Task: estimate the r2SCAN+rVV10 result for rock salt GaN with Er on 8.33% of the cation sites (stress-free, one quasi-random Ga44Er4N48 cell).
Answer: Q_Bader(Ga), mean 1.73 e, Q_Bader(Er), mean 1.97 e and Q_Bader(N), mean -1.75 e